First-principles data

[G0W0 with spin-orbit coupling] LiInBr4 (No. 82): computed band-gap energy = 5.32 eV